Compound; System; Functional; Remark; Core-level Hf 4f7/2 binding energy (from the vacuum level of the adsorbate-free surface, calibrated to one measured line) [eV]
hydroxylated monoclinic HfO2(001), with 7.6 bridging OH per nm²; "surface Hf atom (bonded to 6 O, and to O of the adsorbate; 1.2 Å below the adsorbate-free surface's top heavy atom) beside intact adsorbed N2O, coverage 0.95 per nm²"; r2SCAN ΔSCF on r2SCAN+rVV10 geometries; "its lab check passed, but had no case like this; its calibration, in a metal, may not carry over; less sure for a transition metal in a compound"; 21.47